{"compound": "gaseous AlH2(vinyl)", "system": "name: dihydrido(vinyl)aluminium", "method": "binary-encounter-Bethe (BEB) theory on G0W0 levels//ωB97X-D3(BJ)", "remark": "not checked against measurements", "total electron-impact ionization cross section at 100 eV [Å²]": 8.74, "total electron-impact ionization cross section at 200 eV [Å²]": 6.60, "total electron-impact ionization cross section at 500 eV [Å²]": 3.73, "total electron-impact ionization cross section at 1000 eV [Å²]": 2.22}
{"compound": "gaseous Cl2O", "system": "name: dichlorine monoxide", "method": "binary-encounter-Bethe (BEB) theory on G0W0 levels//ωB97X-D3(BJ)", "remark": "not checked against measurements", "total electron-impact ionization cross section at 100 eV [Å²]": 7.92, "total electron-impact ionization cross section at 200 eV [Å²]": 6.36, "total electron-impact ionization cross section at 500 eV [Å²]": 3.76, "total electron-impact ionization cross section at 1000 eV [Å²]": 2.28}
{"compound": "gaseous NbCl5(NMe3)", "system": "name: pentachloro(trimethylamine)niobium", "method": "binary-encounter-Bethe (BEB) theory on Hartree-Fock orbitals with an ωB97M-V threshold", "remark": "not checked against measurements", "total electron-impact ionization cross section at 100 eV [Å²]": 27.7, "total electron-impact ionization cross section at 200 eV [Å²]": 21.9, "total electron-impact ionization cross section at 500 eV [Å²]": 12.8, "total electron-impact ionization cross section at 1000 eV [Å²]": 7.73}
{"compound": "gaseous GaCl3(OMe2)", "system": "name: trichloro(dimethyl ether)gallium", "method": "binary-encounter-Bethe (BEB) theory on G0W0 levels//ωB97X-D3(BJ)", "remark": "not checked against measurements", "total electron-impact ionization cross section at 100 eV [Å²]": 19.6, "total electron-impact ionization cross section at 200 eV [Å²]": 15.8, "total electron-impact ionization cross section at 500 eV [Å²]": 9.49, "total electron-impact ionization cross section at 1000 eV [Å²]": 5.86}
{"compound": "gaseous HfCl3(OiPr)", "system": "name: trichloro(isopropoxo)hafnium", "method": "binary-encounter-Bethe (BEB) theory on G0W0 levels//ωB97X-D3(BJ)", "remark": "not checked against measurements", "total electron-impact ionization cross section at 100 eV [Å²]": 23.4, "total electron-impact ionization cross section at 200 eV [Å²]": 18.4, "total electron-impact ionization cross section at 500 eV [Å²]": 10.8, "total electron-impact ionization cross section at 1000 eV [Å²]": 6.50}
{"compound": "gaseous HfH2F2", "system": "name: difluorodihydridohafnium", "method": "binary-encounter-Bethe (BEB) theory on G0W0 levels//ωB97X-D3(BJ)", "remark": "not checked against measurements", "total electron-impact ionization cross section at 100 eV [Å²]": 7.20, "total electron-impact ionization cross section at 200 eV [Å²]": 6.15, "total electron-impact ionization cross section at 500 eV [Å²]": 3.86, "total electron-impact ionization cross section at 1000 eV [Å²]": 2.41}
{"compound": "gaseous GaCl3(PMe3)", "system": "name: trichloro(trimethylphosphine)gallium", "method": "binary-encounter-Bethe (BEB) theory on G0W0 levels//ωB97X-D3(BJ)", "remark": "not checked against measurements", "total electron-impact ionization cross section at 100 eV [Å²]": 24.7, "total electron-impact ionization cross section at 200 eV [Å²]": 19.4, "total electron-impact ionization cross section at 500 eV [Å²]": 11.4, "total electron-impact ionization cross section at 1000 eV [Å²]": 6.98}
{"compound": "gaseous GaMe(OH)2", "system": "name: dihydroxo(methyl)gallium", "method": "binary-encounter-Bethe (BEB) theory on G0W0 levels//ωB97X-D3(BJ)", "remark": "not checked against measurements", "total electron-impact ionization cross section at 100 eV [Å²]": 10.1, "total electron-impact ionization cross section at 200 eV [Å²]": 8.58, "total electron-impact ionization cross section at 500 eV [Å²]": 5.46, "total electron-impact ionization cross section at 1000 eV [Å²]": 3.46}
{"compound": "gaseous InHFCl", "system": "name: chlorofluorohydridoindium", "method": "binary-encounter-Bethe (BEB) theory on G0W0 levels//ωB97X-D3(BJ)", "remark": "not checked against measurements", "total electron-impact ionization cross section at 100 eV [Å²]": 8.74, "total electron-impact ionization cross section at 200 eV [Å²]": 7.42, "total electron-impact ionization cross section at 500 eV [Å²]": 4.66, "total electron-impact ionization cross section at 1000 eV [Å²]": 2.91}
{"compound": "gaseous ZnCl2(CO)", "system": "name: carbonyldichlorozinc", "method": "binary-encounter-Bethe (BEB) theory on G0W0 levels//ωB97X-D3(BJ)", "remark": "not checked against measurements", "total electron-impact ionization cross section at 100 eV [Å²]": 12.0, "total electron-impact ionization cross section at 200 eV [Å²]": 10.0, "total electron-impact ionization cross section at 500 eV [Å²]": 6.27, "total electron-impact ionization cross section at 1000 eV [Å²]": 3.95}
{"compound": "gaseous Ta(vinyl)Cl4", "system": "name: tetrachloro(vinyl)tantalum", "method": "binary-encounter-Bethe (BEB) theory on G0W0 levels//ωB97X-D3(BJ)", "remark": "not checked against measurements", "total electron-impact ionization cross section at 100 eV [Å²]": 22.3, "total electron-impact ionization cross section at 200 eV [Å²]": 17.3, "total electron-impact ionization cross section at 500 eV [Å²]": 9.93, "total electron-impact ionization cross section at 1000 eV [Å²]": 5.97}
{"compound": "gaseous Si(CH2tBu)(OMe)3", "system": "name: trimethoxy(neopentyl)silane", "method": "binary-encounter-Bethe (BEB) theory on G0W0 levels//ωB97X-D3(BJ)", "remark": "not checked against measurements", "total electron-impact ionization cross section at 100 eV [Å²]": 31.2, "total electron-impact ionization cross section at 200 eV [Å²]": 25.1, "total electron-impact ionization cross section at 500 eV [Å²]": 14.8, "total electron-impact ionization cross section at 1000 eV [Å²]": 9.01}
{"compound": "gaseous GaH3(OH2)", "system": "name: aquatrihydridogallium", "method": "binary-encounter-Bethe (BEB) theory on G0W0 levels//ωB97X-D3(BJ)", "remark": "not checked against measurements", "total electron-impact ionization cross section at 100 eV [Å²]": 6.92, "total electron-impact ionization cross section at 200 eV [Å²]": 5.74, "total electron-impact ionization cross section at 500 eV [Å²]": 3.64, "total electron-impact ionization cross section at 1000 eV [Å²]": 2.32}
{"compound": "gaseous AlCl2(OMe)", "system": "name: dichloro(methoxo)aluminium", "method": "binary-encounter-Bethe (BEB) theory on G0W0 levels//ωB97X-D3(BJ)", "remark": "not checked against measurements", "total electron-impact ionization cross section at 100 eV [Å²]": 13.3, "total electron-impact ionization cross section at 200 eV [Å²]": 10.5, "total electron-impact ionization cross section at 500 eV [Å²]": 6.08, "total electron-impact ionization cross section at 1000 eV [Å²]": 3.67}
{"compound": "gaseous ZrCl4(OH2)", "system": "name: aquatetrachlorozirconium", "method": "binary-encounter-Bethe (BEB) theory on G0W0 levels//ωB97X-D3(BJ)", "remark": "not checked against measurements", "total electron-impact ionization cross section at 100 eV [Å²]": 19.6, "total electron-impact ionization cross section at 200 eV [Å²]": 15.3, "total electron-impact ionization cross section at 500 eV [Å²]": 8.86, "total electron-impact ionization cross section at 1000 eV [Å²]": 5.34}
{"compound": "gaseous Co(O2CH)2", "system": "name: bis(formato)cobalt", "method": "binary-encounter-Bethe (BEB) theory on G0W0 levels//ωB97X-D3(BJ)", "remark": "not checked against measurements", "total electron-impact ionization cross section at 100 eV [Å²]": 13.1, "total electron-impact ionization cross section at 200 eV [Å²]": 11.7, "total electron-impact ionization cross section at 500 eV [Å²]": 7.65, "total electron-impact ionization cross section at 1000 eV [Å²]": 4.87}
{"compound": "gaseous C2HF3", "system": "name: trifluoroethylene", "method": "binary-encounter-Bethe (BEB) theory on G0W0 levels//ωB97X-D3(BJ)", "remark": "not checked against measurements", "total electron-impact ionization cross section at 100 eV [Å²]": 7.12, "total electron-impact ionization cross section at 200 eV [Å²]": 6.44, "total electron-impact ionization cross section at 500 eV [Å²]": 4.20, "total electron-impact ionization cross section at 1000 eV [Å²]": 2.67}
{"compound": "gaseous HfOCl2", "system": "name: dichlorooxohafnium", "method": "binary-encounter-Bethe (BEB) theory on G0W0 levels//ωB97X-D3(BJ)", "remark": "not checked against measurements", "total electron-impact ionization cross section at 100 eV [Å²]": 12.2, "total electron-impact ionization cross section at 200 eV [Å²]": 9.71, "total electron-impact ionization cross section at 500 eV [Å²]": 5.70, "total electron-impact ionization cross section at 1000 eV [Å²]": 3.46}
{"compound": "gaseous SnCl(NH2)3", "system": "name: triamidochlorotin", "method": "binary-encounter-Bethe (BEB) theory on G0W0 levels//ωB97X-D3(BJ)", "remark": "not checked against measurements", "total electron-impact ionization cross section at 100 eV [Å²]": 14.9, "total electron-impact ionization cross section at 200 eV [Å²]": 11.7, "total electron-impact ionization cross section at 500 eV [Å²]": 6.81, "total electron-impact ionization cross section at 1000 eV [Å²]": 4.10}
{"compound": "gaseous CF3SH", "system": "name: trifluoromethanethiol", "method": "binary-encounter-Bethe (BEB) theory on G0W0 levels//ωB97X-D3(BJ)", "remark": "not checked against measurements", "total electron-impact ionization cross section at 100 eV [Å²]": 8.46, "total electron-impact ionization cross section at 200 eV [Å²]": 7.38, "total electron-impact ionization cross section at 500 eV [Å²]": 4.70, "total electron-impact ionization cross section at 1000 eV [Å²]": 2.95}
{"compound": "gaseous BH2(OSiMe3)", "system": "name: (trimethylsiloxy)borane", "method": "binary-encounter-Bethe (BEB) theory on G0W0 levels//ωB97X-D3(BJ)", "remark": "not checked against measurements", "total electron-impact ionization cross section at 100 eV [Å²]": 16.2, "total electron-impact ionization cross section at 200 eV [Å²]": 12.7, "total electron-impact ionization cross section at 500 eV [Å²]": 7.42, "total electron-impact ionization cross section at 1000 eV [Å²]": 4.48}
{"compound": "gaseous FeOF", "system": "name: fluorooxoiron", "method": "binary-encounter-Bethe (BEB) theory on G0W0 levels//ωB97X-D3(BJ)", "remark": "not checked against measurements; a ground state's spin is unsure", "total electron-impact ionization cross section at 100 eV [Å²]": 6.34, "total electron-impact ionization cross section at 200 eV [Å²]": 5.82, "total electron-impact ionization cross section at 500 eV [Å²]": 3.91, "total electron-impact ionization cross section at 1000 eV [Å²]": 2.52}
{"compound": "gaseous BH2(NCO)", "system": "name: (isocyanato)borane", "method": "binary-encounter-Bethe (BEB) theory on G0W0 levels//ωB97X-D3(BJ)", "remark": "not checked against measurements", "total electron-impact ionization cross section at 100 eV [Å²]": 6.99, "total electron-impact ionization cross section at 200 eV [Å²]": 5.79, "total electron-impact ionization cross section at 500 eV [Å²]": 3.52, "total electron-impact ionization cross section at 1000 eV [Å²]": 2.16}
{"compound": "gaseous RhCl3", "system": "name: rhodium trichloride", "method": "binary-encounter-Bethe (BEB) theory on G0W0 levels//ωB97X-D3(BJ)", "remark": "not checked against measurements; a ground state's spin is unsure", "total electron-impact ionization cross section at 100 eV [Å²]": 15.3, "total electron-impact ionization cross section at 200 eV [Å²]": 12.1, "total electron-impact ionization cross section at 500 eV [Å²]": 7.13, "total electron-impact ionization cross section at 1000 eV [Å²]": 4.32}